Within DFT (PBE), a neutral S monovacancy (next to 1 P) in a sheet of Mn2PAsS6 (30-atom simulation cell) is found to have a net magnetic moment of the simulation cell (spin only) of 16 μ_B and a largest local spin magnetic moment μ_spin of 3.278 μ_B.
Within HSEsol, Hg on the Al site in Al2SbAs in P-4m2 (with 5% mercury) (remark: doubtful) is found to have a net magnetic moment of the simulation cell (spin only) of 1 μ_B.
Within DFT (PBE), a neutral Al monovacancy in BaLaAlO4 in I4mm (35-atom simulation cell) is found to have a net magnetic moment of the simulation cell (spin only) of 3 μ_B and a largest local spin magnetic moment μ_spin of 0.487 μ_B.
N on the O site (site 3 of 4) in ZnSiO3 in Imm2 (on 1 of 30 sublattice sites) was studied in BLYP, where its net magnetic moment of the simulation cell (spin only) equals 1 μ_B and its largest local spin magnetic moment μ_spin equals 0.666 μ_B.
Within r2SCAN+D3(BJ)-ATM, C on the N site (site 1 of 5) in YSc2In2N5 in Imm2 (on 1 of 15 sublattice sites) is found to have a net magnetic moment of the simulation cell (spin only) of 1 μ_B and a largest local spin magnetic moment μ_spin of 0.479 μ_B.
Within DFT (PBE), a neutral Ta monovacancy (site 3 of 3) in Ta3VO10 in Amm2 (28-atom simulation cell) (remark: doubtful: the moment doesn't fit the electron count, so bands are partly filled on this k-mesh) is found to have a net magnetic moment of the simulation cell (spin only) of 3.9 μ_B and a largest local spin magnetic moment μ_spin of 0.839 μ_B.
Within DFT-LDA, Sb on the Ge site in a sheet of GeTiO3 (on 1 of 6 sublattice sites) is found to have a net magnetic moment of the simulation cell (spin only) of 1 μ_B and a largest local spin magnetic moment μ_spin of 0.149 μ_B.
Br on the Se site (site 1 of 3) in Mg4TeSe3 in R3m ((0001) biaxial strain ε∥ = -3% (ordered-cell indexing), 1 of 12 sublattice sites) was studied in DFT (PBE) (remark: doubtful), where its net magnetic moment of the simulation cell (spin only) equals 0.478 μ_B and its largest local spin magnetic moment μ_spin equals 0.010 μ_B.
S on the N site in NaLiAsPN4 in I-4 (on 1 of 16 sublattice sites) was studied in PBEsol+D3(BJ) (remark: doubtful), where its net magnetic moment of the simulation cell (spin only) equals 0.500 μ_B and its largest local spin magnetic moment μ_spin equals 0.142 μ_B.
Lu on the Ca site in Ca2SiCO6 in R32 (on 1 of 8 sublattice sites) was studied in vdW-DF-cx (remark: doubtful), where its net magnetic moment of the simulation cell (spin only) equals 0.011 μ_B and its largest local spin magnetic moment μ_spin equals 0.001 μ_B.
A neutral As monovacancy in In3AsSb2 in I-4m2 (30-atom simulation cell) was studied in HSE06 hybrid DFT (remark: doubtful), where its net magnetic moment of the simulation cell (spin only) equals 1 μ_B.
Within DFT (PBEsol), Sn on the Sc site in calcite-type ScBO3 (with 25% tin) is found to have a net magnetic moment of the simulation cell (spin only) of 0.919 μ_B and a largest local spin magnetic moment μ_spin of 0.345 μ_B.
Within DFT (PBEsol), Mg substituting for Ga (site 2 of 4) in InGa2N3 in P3m1 (1 in 12) (remark: doubtful: the moment doesn't fit the electron count, so bands are partly filled on this k-mesh) is found to have a net magnetic moment of the simulation cell (spin only) of 0.596 μ_B and a largest local spin magnetic moment μ_spin of 0.035 μ_B.
Bi on the Sn site in cubic K2Sn2O3 (on 1 of 8 sublattice sites) was studied in DFT-LDA (remark: doubtful), where its net magnetic moment of the simulation cell (spin only) equals 0.478 μ_B and its largest local spin magnetic moment μ_spin equals 0.171 μ_B.
Within DFT (PBE), the neutral Bi self-interstitial in Sc2BiFeO6 in R3 (40-atom simulation cell) is found to have a net magnetic moment of the simulation cell (spin only) of 17 μ_B and a largest local spin magnetic moment μ_spin of 3.807 μ_B.
Co on the Ga site in rhombohedral GaF3 (on 1 of 8 sublattice sites) was studied in DFT (PBEsol), where its net magnetic moment of the simulation cell (spin only) equals 4 μ_B and its largest local spin magnetic moment μ_spin equals 3.114 μ_B.